Simulation summary

[r2SCAN+rVV10] KNbSe2 (P63/mmc): calculated Kane energy at the minimum direct band gap = 2.37 eV, calculated blueshift of the optical absorption onset from the electronic band gap = 0.37 eV